Relaxed structures from a DFT study of these cases:
- an N vacancy with added H near the interface of Al2SiO5 on GaN(0001)
- an N vacancy near the interface of Al2SiO5 on GaN(0001)

They can include metastable forms and reference structures, such as a clean host or a free molecule. Learned potentials proposed many of the starting structures, and made any amorphous part.

A periodic cell (Al30Ga75H5N74O76Si15, charge +2), relaxed in r2SCAN:
275
Lattice="11.4785 0 0 -0.4415 11.47 0 0.5053 -0.5656 23.5528" pbc="T T T"
N 3.591 0.943 0.012
N 0.515 1.657 0.004
N 4.917 6.272 0.017
N 7.2 8.521 0.033
N 2.653 4.025 0.085
N 8.09 5.536 0.117
N 1.021 10.042 0.086
N 9.372 10.846 0.074
N 11.175 4.807 0.166
N 10.327 7.855 0.17
Ga 5.419 1.475 0.427
Ga 8.454 0.689 0.481
Ga 7.628 3.712 0.547
Ga 4.513 4.5 0.576
Ga 5.83 9.773 0.571
Ga 2.252 2.225 0.693
Ga 10.73 2.962 0.692
Ga 9.812 6.072 0.744
Ga 6.661 6.776 0.661
Ga 3.608 7.49 0.696
Ga 8.892 9.066 0.739
Ga 2.805 10.572 0.657
Ga -0.332 11.347 0.715
Ga 1.465 5.442 0.759
Ga 0.681 8.208 0.791
N 5.4 1.464 2.425
N 8.462 0.7 2.461
N 7.601 3.742 2.509
N 4.51 4.492 2.549
N 5.829 9.879 2.527
N 2.293 2.213 2.609
N 10.698 2.989 2.61
N 6.707 6.806 2.613
N 3.617 7.572 2.64
N 2.755 10.64 2.588
N -0.35 11.397 2.627
N 1.425 5.299 2.681
N 9.81 6.06 2.66
N 0.556 8.348 2.701
N 8.918 9.113 2.652
Ga 6.705 0.198 3.156
Ga 3.655 0.956 3.2
Ga 8.907 2.471 3.186
Ga 5.837 3.228 3.168
Ga 2.758 4.001 3.241
Ga 8.024 5.528 3.227
Ga 4.948 6.277 3.227
Ga 7.134 8.599 3.235
Ga 4.078 9.367 3.235
Ga 9.336 10.914 3.229
Ga 0.535 1.712 3.273
Ga 11.132 4.776 3.276
Ga 1.876 7.075 3.335
Ga 10.249 7.851 3.293
Ga 0.995 10.146 3.278
N 6.705 0.216 5.122
N 8.914 2.495 5.138
N 5.825 3.258 5.127
N 3.626 0.974 5.156
N 0.53 1.735 5.208
N 2.738 4.02 5.187
N 11.127 4.79 5.205
N 8.026 5.553 5.173
N 4.934 6.316 5.172
N 10.242 7.873 5.223
N 7.134 8.629 5.179
N 4.06 9.393 5.18
N 0.975 10.171 5.213
N 9.346 10.932 5.172
N 1.857 7.099 5.253
Ga 11.55 -0.043 5.846
Ga 8.46 0.727 5.807
Ga 5.385 1.487 5.796
Ga 2.302 2.242 5.835
Ga 10.671 3.007 5.817
Ga 7.584 3.764 5.787
Ga 4.506 4.535 5.805
Ga 1.42 5.302 5.833
Ga 9.796 6.073 5.805
Ga 6.695 6.839 5.803
Ga 3.638 7.609 5.836
Ga 8.897 9.148 5.819
Ga 5.818 9.912 5.819
Ga 2.745 10.67 5.842
Ga 0.534 8.391 5.856
N 5.365 1.511 7.746
N 7.579 3.781 7.737
N 9.802 6.094 7.74
N 6.687 6.863 7.749
N 11.533 -0.024 7.801
N 8.464 0.748 7.761
N 2.282 2.26 7.8
N 10.671 3.031 7.766
N 4.489 4.564 7.753
N 1.415 5.335 7.771
N 3.629 7.634 7.773
N 0.535 8.427 7.797
N 8.897 9.166 7.766
N 5.806 9.933 7.773
N 2.729 10.688 7.8
Ga 8.023 5.583 8.323
Ga 6.694 0.253 8.39
Ga 3.621 0.992 8.435
Ga 0.501 1.757 8.417
Ga 8.909 2.529 8.401
Ga 5.806 3.295 8.382
Ga 2.729 4.063 8.403
Ga 11.127 4.821 8.37
Ga 4.924 6.345 8.413
Ga 1.863 7.133 8.392
Ga 10.236 7.889 8.36
Ga 7.132 8.649 8.398
Ga 4.047 9.404 8.45
Ga 9.322 10.937 8.437
Ga 0.961 10.216 8.458
N 8.033 5.604 10.245
N 6.687 0.293 10.331
N 5.791 3.322 10.328
N 11.14 4.84 10.32
N 1.855 7.169 10.323
N 10.249 7.893 10.289
N 7.122 8.657 10.348
N 3.61 1.015 10.41
N 0.475 1.774 10.394
N 8.917 2.563 10.375
N 2.706 4.089 10.368
N 4.906 6.35 10.368
N 4.034 9.412 10.407
N 0.938 10.277 10.446
N 9.284 10.953 10.415
Ga 9.787 6.122 10.836
Ga 2.255 2.299 10.913
Ga 7.561 3.862 10.889
Ga 1.412 5.411 10.932
Ga 6.693 6.854 10.89
Ga 0.517 8.434 10.896
Ga 8.42 0.793 10.995
Ga 5.378 1.54 10.985
Ga 10.671 3.096 10.976
Ga 4.478 4.586 11
Ga 8.897 9.11 11.024
Ga 5.811 9.956 10.957
Ga 11.456 0.016 11.055
Ga 3.601 7.631 11.092
Ga 2.749 10.692 11.096
H 9.132 8.927 12.522
O 7.526 3.875 12.745
O 9.755 5.782 12.681
O 6.865 6.505 12.669
O 0.728 8.533 12.705
O 5.85 10.341 12.708
O 2.183 2.202 12.8
O 1.172 5.653 12.816
O 8.306 1.088 12.915
O 5.438 1.856 12.87
O 11.09 3.28 12.893
O 4.18 4.232 12.854
O 3.522 7.304 12.879
O 3.041 10.695 12.918
O 11.014 0.463 12.97
Al 11.142 4.982 13.414
Al 0.55 1.905 13.53
Al 7.098 2.316 13.491
Al 8.18 5.485 13.52
Al 3.853 2.384 13.605
Al 2.205 6.739 13.817
Al 9.423 0.096 13.892
O 8.022 10.047 14.122
Si 0.42 8.998 14.181
Si 6.338 10.043 14.176
Al 6.367 7.099 14.274
Si 4.38 4.829 14.376
Si 2.613 11.058 14.391
O 1.004 10.556 14.484
O 8.12 7.08 14.649
O 5.827 8.632 14.734
O 10.412 9.096 14.699
O 3.306 1.14 14.766
O 8.819 4.509 14.835
O 5.688 5.6 14.796
O 3.045 5.588 14.952
O 1.14 7.724 14.992
Al 8.767 8.65 15.046
O 4.241 3.362 15.109
O 7.239 2.341 15.186
O 11.275 5.322 15.168
O 6.439 -0.32 15.279
O 0.546 1.706 15.275
O 9.855 0.312 15.625
O 3.308 10.419 15.759
Al 11.659 0.136 15.971
Si 9.878 4.764 15.951
Al 0.19 6.764 16.38
Al 5.251 -0.213 16.473
O 1.923 3.489 16.455
Al 3.439 2.343 16.631
Si 6.641 2.338 16.64
O 8.52 9.119 16.65
O 10.254 3.405 16.748
O 5.186 1.553 16.752
Al 2.883 4.983 16.787
Al 0.443 2.691 16.918
O 9.788 6.115 16.868
O 0.647 10.418 16.869
O 1.69 6.249 17.113
Al 9.326 0.892 17.265
O 4.146 6.366 17.333
O 2.602 1.009 17.437
O 6.568 3.716 17.432
Al 2.48 10.768 17.405
O 11.223 8.012 17.519
O 7.615 1.337 17.596
O 11.183 1.06 17.651
O 3.861 3.734 17.827
O 6.896 6.646 17.873
Si 0.479 9.283 18.038
Al 2.804 7.382 18.088
O 2.138 9.06 18.098
O 4.219 10.698 18.06
Si 8.237 9.381 18.182
Al 8.644 6.505 18.256
Si 5.396 6.664 18.394
O 6.702 9.731 18.404
O 8.982 10.928 18.463
O 11.716 3.556 18.71
Al 5.375 3.875 18.702
O 4.603 8.017 18.997
O 8.779 8.103 19.017
O 9.351 2.223 19.063
O 9.21 4.997 19.082
Al 5.181 9.703 19.123
Al 10.917 0.056 19.233
Si 10.086 3.694 19.194
O 11.466 10.133 19.291
Al 7.616 1.74 19.503
O 5.272 5.466 19.518
O 2.112 6.727 19.484
O 6.148 2.712 19.85
Al 0.947 3.592 20.315
O 7.252 0.282 20.366
O 10.951 0.871 20.874
O 10.677 3.557 20.87
O 2.153 4.692 20.98
Si 2.242 6.415 20.994
O 5.222 9.883 20.958
O 1.928 2.31 21.066
O 8.067 2.497 21.202
O 6.122 7.387 21.337
O 2.67 8.565 21.319
O 7.902 9.58 21.303
O 2.069 -0.477 21.373
Si 6.528 3.256 21.498
O 4.805 3.795 21.475
O 7.018 4.794 21.479
Al 5.469 5.677 21.502
O 9.433 7.097 21.458
Si 6.697 10.616 21.463
Al 9.731 2.141 21.575
O 3.765 6.498 21.64
O 11.451 8.899 21.576
Al 1.103 0.884 21.712
O 0.74 6.492 21.682
Al 7.836 7.876 21.661
Al 4.494 8.289 21.652
Al 3.155 3.466 21.803
Si 1.471 9.484 21.877
Si 10.901 7.42 21.983
H 3.979 0.299 22.552
H 8.527 5.042 22.647
H 9.909 10.173 22.611
H 11.642 4.346 22.708
N 7.155 -0.446 23.235
N 6.374 2.696 23.292
N 9.54 1.912 23.431
N 4.549 8.689 23.528

A periodic cell (Al30Ga75H5N74O76Si15, charge +2), relaxed in r2SCAN:
275
Lattice="11.4785 0 0 -0.4415 11.47 0 0.5053 -0.5656 23.5528" pbc="T T T"
N 3.564 0.93 0.029
N 2.625 4.022 0.025
N 7.225 8.57 0.03
N 1.014 10.051 0.036
N 0.437 1.628 0.091
N 8.027 5.548 0.088
N 10.361 7.807 0.058
N 9.379 10.837 0.067
Ga 8.466 0.709 0.523
Ga 5.367 1.493 0.512
Ga 10.668 3.005 0.644
Ga 7.531 3.722 0.566
Ga 4.442 4.515 0.592
Ga 9.845 5.985 0.618
Ga 6.65 6.81 0.625
Ga 5.854 9.836 0.562
Ga 2.804 10.565 0.622
Ga 2.212 2.205 0.681
Ga 1.382 5.328 0.71
Ga 0.716 8.199 0.72
Ga 8.943 9.045 0.717
Ga -0.328 11.319 0.735
Ga 3.71 7.605 0.776
N 8.476 0.673 2.484
N 5.391 1.437 2.478
N 7.583 3.729 2.516
N 4.488 4.499 2.547
N 5.842 9.871 2.518
N 2.287 2.196 2.597
N 10.681 2.981 2.579
N 1.416 5.281 2.632
N 9.818 6.027 2.56
N 6.697 6.794 2.569
N 0.567 8.318 2.635
N 8.943 9.076 2.622
N 2.757 10.611 2.566
N -0.343 11.355 2.639
N 3.638 7.569 2.662
Ga 6.716 0.181 3.176
Ga 3.636 0.927 3.205
Ga 0.52 1.691 3.245
Ga 8.904 2.458 3.18
Ga 5.82 3.22 3.171
Ga 2.744 3.982 3.231
Ga 11.121 4.754 3.245
Ga 8.036 5.515 3.185
Ga 4.959 6.256 3.243
Ga 10.269 7.802 3.247
Ga 7.15 8.579 3.21
Ga 4.092 9.375 3.248
Ga 9.35 10.876 3.234
Ga 1.872 7.048 3.302
Ga 1.005 10.105 3.267
N 6.723 0.172 5.128
N 8.924 2.455 5.125
N 5.831 3.224 5.119
N 8.047 5.519 5.133
N 3.63 0.925 5.153
N 0.537 1.687 5.184
N 2.744 3.979 5.17
N 11.14 4.75 5.173
N 4.952 6.276 5.169
N 1.874 7.052 5.22
N 10.269 7.818 5.182
N 7.157 8.584 5.153
N 4.079 9.354 5.179
N 0.995 10.114 5.2
N 9.367 10.877 5.168
Ga 11.574 -0.097 5.837
Ga 8.486 0.681 5.796
Ga 5.395 1.446 5.781
Ga 2.308 2.196 5.821
Ga 10.686 2.964 5.795
Ga 7.599 3.729 5.767
Ga 4.512 4.492 5.799
Ga 1.43 5.258 5.82
Ga 9.814 6.029 5.79
Ga 6.719 6.793 5.789
Ga 3.65 7.565 5.828
Ga 0.554 8.336 5.85
Ga 8.926 9.089 5.805
Ga 5.842 9.861 5.814
Ga 2.758 10.62 5.847
N 8.505 0.678 7.739
N 5.393 1.453 7.721
N 10.702 2.965 7.737
N 7.608 3.725 7.713
N 4.509 4.501 7.737
N 9.834 6.031 7.723
N 6.714 6.792 7.727
N 11.572 -0.103 7.794
N 2.31 2.193 7.779
N 1.438 5.266 7.754
N 3.653 7.563 7.761
N 0.573 8.352 7.792
N 8.936 9.084 7.75
N 5.835 9.858 7.759
N 2.758 10.61 7.798
Ga 6.726 0.188 8.348
Ga 8.056 5.523 8.315
Ga 3.653 0.92 8.412
Ga 0.529 1.688 8.397
Ga 8.941 2.465 8.374
Ga 5.835 3.237 8.362
Ga 2.755 3.993 8.394
Ga 11.152 4.749 8.36
Ga 4.953 6.276 8.403
Ga 1.895 7.052 8.398
Ga 10.279 7.815 8.37
Ga 7.166 8.573 8.378
Ga 9.356 10.858 8.425
Ga 4.077 9.325 8.453
Ga 0.999 10.135 8.477
N 8.079 5.537 10.236
N 6.728 0.213 10.267
N 8.956 2.48 10.332
N 5.831 3.255 10.304
N 11.167 4.743 10.304
N 1.907 7.048 10.328
N 10.319 7.802 10.303
N 7.159 8.561 10.316
N 3.662 0.918 10.372
N 0.517 1.685 10.359
N 2.745 3.997 10.356
N 4.948 6.257 10.352
N 4.077 9.298 10.414
N 9.324 10.844 10.401
N 0.997 10.169 10.483
Ga 9.835 6.03 10.85
Ga 5.43 1.457 10.93
Ga 2.304 2.196 10.875
Ga 7.609 3.785 10.859
Ga 1.432 5.291 10.938
Ga 6.726 6.769 10.886
Ga 0.593 8.322 10.936
Ga 5.861 9.877 10.909
Ga 11.502 -0.076 11.035
Ga 8.457 0.701 10.954
Ga 10.707 2.994 10.971
Ga 4.513 4.502 11.008
Ga 8.928 9.007 11.012
Ga 3.65 7.508 11.115
Ga 2.825 10.608 11.12
H 9.078 8.644 12.49
O 6.043 10.346 12.618
O 2.286 2.046 12.743
O 7.593 3.817 12.711
O 9.779 5.656 12.692
O 6.826 6.389 12.671
O 1.01 8.242 12.74
O 8.389 1.063 12.825
O 5.513 1.794 12.798
O 1.157 5.469 12.831
O 11.127 0.342 12.892
O 11.123 3.14 12.877
O 4.191 4.153 12.865
O 3.595 7.042 12.899
O 3.309 10.653 12.903
Al 7.167 2.242 13.418
Al 0.646 1.758 13.492
Al 3.924 2.247 13.537
Al 11.128 4.821 13.467
Al 8.183 5.428 13.501
Al 2.16 6.625 13.755
Al 9.552 0.159 13.854
O 8.201 10.061 14.01
Si 6.511 10.068 14.093
Si 0.624 8.847 14.184
Al 6.352 7.065 14.26
Si 4.312 4.771 14.391
Si 2.901 10.886 14.423
O 10.568 8.81 14.54
O 1.397 10.222 14.512
O 8.129 7.043 14.589
O 5.949 8.665 14.636
O 3.551 1 14.773
O 5.528 5.656 14.849
Al 8.884 8.604 14.842
O 8.708 4.532 14.925
O 2.876 5.336 15.014
O 0.852 1.698 15.146
O 7.258 2.379 15.096
O 4.263 3.245 15.055
O 1.259 7.555 15.052
O 6.596 -0.294 15.182
O 11.15 5.3 15.23
O 9.759 0.711 15.444
O 3.627 10.344 15.846
Si 9.73 4.851 16.053
Al 0.084 6.813 16.322
O 8.62 9.127 16.445
Al 3.944 2.194 16.492
Si 6.825 2.44 16.585
Al 5.27 11.006 16.647
Al 1.186 1.209 16.713
Al 2.492 4.695 16.749
O 5.513 1.44 16.834
Al 9.488 1.057 17.04
O 9.984 3.584 17.032
O 9.709 6.238 16.957
O 0.794 10.864 16.961
O 1.406 3.327 17.08
O 6.565 3.87 17.236
O 1.498 6.104 17.192
O 2.854 1.108 17.346
O 11.295 8.242 17.298
Al 2.706 10.772 17.375
O 3.886 3.811 17.547
O 4.087 6.898 17.478
O 7.887 1.623 17.593
O 6.554 10.05 17.787
Al 11.427 3.27 17.942
O 6.743 6.783 17.874
Al 2.496 7.413 17.914
Si 0.462 9.553 17.882
Si 8.158 9.607 17.855
O 11.168 1.424 17.986
O 2.098 9.15 18
O 9.394 -0.389 18.234
Al 8.464 6.763 18.239
O 4.268 10.828 18.215
Al 5.399 4.07 18.518
Si 5.307 6.981 18.537
O 8.503 8.425 18.905
O 11.303 10.173 19.209
Al 10.754 0.083 19.294
O 8.787 5.389 19.342
Al 5.458 10.104 19.252
Al 7.472 1.753 19.408
O 4.993 8.334 19.442
O 11.251 4.136 19.46
O 2.132 6.99 19.521
O 9.075 2.611 19.614
O 6.107 2.834 19.616
O 5.154 5.601 19.551
Si 9.62 4.154 19.823
O 7.138 0.054 19.951
Si 2.098 6.17 20.799
O 10.611 0.856 20.932
O 2.218 4.579 20.939
O 5.29 10.127 21.134
O 1.752 -0.379 21.345
O 1.319 2.495 21.345
O 2.879 8.974 21.273
O 7.961 9.773 21.341
O 7.55 1.927 21.373
O 4.535 2.586 21.414
O 9.975 3.882 21.447
O 0.507 6.143 21.403
O 9.409 7.239 21.355
O 6.213 7.444 21.409
O 0.206 8.686 21.414
Si 6.159 2.911 21.526
Al 0.365 4.113 21.482
O 6.641 4.456 21.483
Al 5.591 5.809 21.466
Al 4.575 8.524 21.493
Si 6.749 10.814 21.5
Al 9.342 2.129 21.555
O 3.586 6.532 21.608
Al 2.962 3.158 21.741
Al 7.88 8.06 21.687
Al 0.755 0.921 21.807
Si 1.524 9.574 21.818
Si 10.9 7.37 21.885
H 4.027 0.355 22.561
H 8.515 4.984 22.622
H 3.401 6.317 22.554
H 9.881 10.205 22.6
N 7.182 -0.345 23.27
N 9.434 1.925 23.437
N 6.255 2.705 23.424
N 11.697 4.201 23.458
N 5.357 5.735 23.485
N 4.598 8.72 23.481

A periodic cell (Al30Ga75H5N74O76Si15, charge +1, net moment 1 μB), relaxed in r2SCAN:
275
Lattice="11.4785 0 0 -0.4415 11.47 0 0.5053 -0.5656 23.5528" pbc="T T T"
N 2.726 3.986 0.003
N 3.636 0.931 0.064
N 0.498 1.681 0.051
N 8.081 5.592 0.131
N 10.486 7.816 0.067
N 7.341 8.621 0.083
N 9.448 10.869 0.071
N 4.971 6.378 0.223
H 1.682 6.686 0.168
Ga 8.501 0.702 0.521
Ga 5.422 1.511 0.535
Ga 7.586 3.755 0.591
Ga 5.934 9.859 0.57
Ga 2.874 10.57 0.587
Ga 2.285 2.2 0.673
Ga 10.662 2.962 0.665
Ga 4.489 4.552 0.673
Ga 1.38 5.162 0.678
Ga 9.919 6.027 0.662
Ga 0.792 8.352 0.711
Ga 9.08 9.062 0.716
Ga -0.26 11.377 0.693
Ga 6.782 6.893 0.766
Ga 3.674 7.712 0.752
N 8.517 0.674 2.493
N 5.444 1.448 2.504
N 7.632 3.745 2.545
N 5.893 9.878 2.54
N 2.331 2.199 2.601
N 10.713 2.962 2.603
N 4.53 4.503 2.612
N 1.455 5.255 2.62
N 9.867 6.037 2.605
N 0.616 8.326 2.635
N 9.014 9.091 2.638
N 2.808 10.615 2.557
N -0.286 11.369 2.617
N 6.78 6.819 2.675
N 3.672 7.577 2.675
Ga 6.761 0.184 3.189
Ga 3.681 0.927 3.199
Ga 0.569 1.691 3.247
Ga 8.938 2.455 3.196
Ga 5.868 3.228 3.195
Ga 11.167 4.745 3.248
Ga 8.099 5.518 3.234
Ga 4.999 6.284 3.244
Ga 7.221 8.618 3.243
Ga 4.132 9.376 3.246
Ga 9.412 10.89 3.226
Ga 2.778 3.98 3.251
Ga 1.914 7.038 3.277
Ga 10.326 7.813 3.262
Ga 1.059 10.115 3.258
N 6.76 0.176 5.145
N 8.957 2.455 5.143
N 5.871 3.228 5.143
N 3.667 0.928 5.157
N 0.576 1.687 5.191
N 2.778 3.979 5.19
N 11.175 4.748 5.183
N 8.089 5.518 5.176
N 4.99 6.285 5.183
N 1.904 7.049 5.212
N 10.309 7.823 5.201
N 7.202 8.601 5.185
N 4.116 9.359 5.187
N 1.033 10.118 5.199
N 9.41 10.884 5.171
Ga 0.136 -0.095 5.838
Ga 8.525 0.68 5.8
Ga 5.429 1.448 5.785
Ga 2.345 2.196 5.825
Ga 10.723 2.963 5.797
Ga 7.636 3.728 5.786
Ga 4.548 4.502 5.8
Ga 1.462 5.261 5.821
Ga 9.858 6.032 5.802
Ga 6.755 6.803 5.794
Ga 3.679 7.568 5.821
Ga 0.596 8.339 5.846
Ga 8.972 9.098 5.816
Ga 5.874 9.867 5.823
Ga 2.794 10.623 5.845
N 8.534 0.677 7.745
N 5.417 1.453 7.727
N 10.729 2.965 7.742
N 7.636 3.725 7.73
N 4.534 4.505 7.742
N 9.863 6.033 7.737
N 6.74 6.796 7.737
N 11.6 -0.104 7.799
N 2.336 2.191 7.786
N 1.462 5.269 7.759
N 3.675 7.566 7.761
N 0.602 8.355 7.795
N 8.966 9.086 7.763
N 5.858 9.86 7.77
N 2.783 10.611 7.801
Ga 6.753 0.19 8.346
Ga 8.082 5.527 8.318
Ga 3.678 0.918 8.413
Ga 0.554 1.686 8.397
Ga 8.968 2.463 8.377
Ga 5.857 3.239 8.36
Ga 2.778 3.995 8.388
Ga 11.177 4.747 8.362
Ga 4.975 6.281 8.4
Ga 1.92 7.053 8.399
Ga 10.309 7.817 8.375
Ga 7.191 8.576 8.38
Ga 9.383 10.858 8.429
Ga 4.099 9.325 8.454
Ga 1.025 10.134 8.48
N 8.094 5.54 10.24
N 6.749 0.213 10.264
N 8.974 2.479 10.334
N 5.847 3.256 10.299
N 2.757 3.995 10.348
N 11.181 4.74 10.307
N 4.96 6.261 10.35
N 1.922 7.047 10.33
N 10.338 7.802 10.31
N 7.174 8.562 10.32
N 3.678 0.913 10.375
N 0.531 1.68 10.359
N 4.09 9.297 10.418
N 9.339 10.841 10.403
N 1.014 10.167 10.489
Ga 5.449 1.456 10.917
Ga 2.318 2.194 10.865
Ga 7.625 3.784 10.85
Ga 1.446 5.288 10.935
Ga 9.851 6.029 10.851
Ga 6.738 6.77 10.885
Ga 0.611 8.32 10.941
Ga 5.876 9.879 10.904
Ga 11.515 -0.081 11.037
Ga 8.475 0.7 10.954
Ga 10.723 2.99 10.97
Ga 4.526 4.503 10.996
Ga 8.943 9.006 11.015
Ga 3.663 7.506 11.12
Ga 2.84 10.606 11.13
H 9.072 8.636 12.492
O 6.009 10.369 12.611
O 2.286 2.036 12.732
O 7.596 3.816 12.7
O 9.779 5.651 12.694
O 6.814 6.38 12.669
O 8.395 1.065 12.819
O 5.518 1.789 12.781
O 4.183 4.155 12.836
O 1.143 5.47 12.82
O 1.015 8.235 12.75
O 11.118 0.336 12.886
O 11.128 3.13 12.88
O 3.58 7.037 12.901
O 3.286 10.64 12.922
Al 7.169 2.242 13.404
Al 0.647 1.74 13.483
Al 3.928 2.232 13.508
Al 11.125 4.81 13.466
Al 8.176 5.434 13.489
Al 2.13 6.637 13.746
Al 9.544 0.156 13.864
O 8.166 10.071 13.995
Si 6.478 10.072 14.083
Si 0.592 8.843 14.189
Al 6.335 7.055 14.261
Si 4.28 4.763 14.368
Si 2.875 10.871 14.444
O 10.529 8.859 14.492
O 1.373 10.209 14.527
O 8.117 7.051 14.579
O 5.928 8.658 14.604
O 3.546 0.993 14.764
O 5.485 5.658 14.837
Al 8.857 8.62 14.83
O 8.66 4.538 14.917
O 4.257 3.228 15.003
O 2.828 5.308 14.98
O 1.191 7.533 15.048
O 0.871 1.624 15.127
O 7.251 2.343 15.08
O 6.54 -0.311 15.179
O 11.128 5.254 15.234
O 9.74 0.711 15.454
O 3.578 10.337 15.873
Si 9.697 4.804 16.044
Al 11.532 6.777 16.35
Al 3.876 2.138 16.409
O 8.605 9.154 16.427
Si 6.767 2.422 16.555
Al 1.13 1.167 16.721
Al 2.384 4.644 16.689
Al 5.229 10.999 16.658
O 5.454 1.424 16.797
Al 9.436 1.111 17.041
O 1.303 3.298 17.025
O 9.917 3.484 16.961
O 9.706 6.177 16.974
O 0.746 10.827 16.992
O 6.477 3.872 17.143
O 1.496 6.103 17.187
O 4.089 7.25 17.235
O 2.806 1.079 17.332
O 11.249 8.221 17.293
O 3.787 3.769 17.433
Al 2.662 10.742 17.422
O 7.814 1.63 17.584
O 6.755 6.772 17.725
Si 8.142 9.631 17.84
O 6.539 10.084 17.772
Al 11.352 3.236 17.928
Al 2.493 7.42 17.923
Si 0.392 9.527 17.921
O 11.139 1.402 17.983
O 2.021 9.135 18.094
O 9.354 -0.365 18.226
Al 8.443 6.755 18.243
O 4.242 10.812 18.236
Si 5.31 7.123 18.275
Al 5.287 4.012 18.404
O 8.465 8.429 18.875
O 4.873 5.674 19.155
O 11.194 10.137 19.229
Al 10.704 0.089 19.309
Al 5.47 10.114 19.261
Al 7.392 1.815 19.41
O 11.161 4.128 19.389
O 8.699 5.38 19.352
O 5.119 8.327 19.374
O 5.99 2.847 19.535
O 2.45 6.787 19.51
O 9.023 2.612 19.576
Si 9.576 4.157 19.811
O 7.158 0.104 19.98
Si 3.503 5.873 20.197
O 3.12 4.401 20.578
O 10.647 0.941 20.916
O 5.401 10.055 21.114
O 2.996 9.098 21.235
O 1.706 -0.351 21.281
O 7.518 2.038 21.364
O 1.36 2.708 21.364
O 9.894 3.866 21.441
O 6.285 4.465 21.448
O 0.35 5.909 21.389
O 9.513 7.294 21.376
O 6.458 7.458 21.425
O 0.37 8.571 21.381
O 8.091 9.855 21.358
Al 9.317 2.135 21.549
O 4.605 2.193 21.526
O 4.13 6.629 21.494
Al 4.631 8.458 21.472
Si 6.807 10.809 21.497
Si 6.089 2.875 21.63
Al 11.711 4.199 21.612
Al 3.132 3.112 21.698
Al 8.043 8.131 21.719
Si 1.587 9.592 21.745
Al 0.823 1.043 21.751
Si 11.048 7.237 21.836
Al 5.737 5.979 21.961
H 4.133 0.408 22.595
H 9.947 10.23 22.605
H 8.603 5.068 22.665
N 7.228 -0.317 23.266
N 9.433 1.916 23.439
N 6.3 2.751 23.492
N 11.642 4.127 23.541
N 4.711 8.775 23.463
N 1.577 9.588 23.535
